{"formula": "fluorinated monoclinic HfO2(001), with 7.6 bridging F per nm²", "case": "surface Hf atom (bonded to 4 O and 2 F, and to O of the adsorbate; 1.0 Å below the adsorbate-free surface's top heavy atom) beside intact adsorbed H2O2, coverage 0.95 per nm²", "xc": "PBEsol ΔSCF on r2SCAN+rVV10 geometries", "remark": "its lab check passed, but had no case like this; one of several forms of this termination; the surface is metastable, as it has a lower form; less sure for a transition metal in a compound", "core-level Hf 4f7/2 binding-energy shift (relative to the substrate's own line) [eV]": 0.20}